Calculated properties

Within HSE06, O vacancy with 2 added H atoms near the amorphous Al$_{2}$O$_{3}$/amorphous SiO$_{2}$ interface (1.2 Å from interface 1 on the amorphous Al$_{2}$O$_{3}$ side) (remark: one site in one model; the defect moves or rebonds away from this site; a nearby site is lower; a lower state of another sort isn't counted; not checked against measurements) is found to have a binding energy of 2 H atoms relative to separate interstitials 2.1 Å into amorphous Al$_{2}$O$_{3}$ (positive if bound), Fermi level at the amorphous Al$_{2}$O$_{3}$ conduction-band edge of -1.59 eV.